{"formula": "Ir(C2H4)2(acac) adsorbed on Ir(211) precovered with 7.7 CO per nm²", "case": "1.82 nm² cell, acac: acetylacetonate", "xc": "rev-vdW-DF2", "q_Bader(ads) [e]": 0.53, "change in surface work function after adsorption [eV]": -1.06, "upper end of the adsorbate's harmonic vibrational spectrum [cm^-1]": 3172}